Simulation summary

We ran r2SCAN on intermetallic HfMn4Zn (space group F-43m) and found that its bulk modulus K is 65 GPa.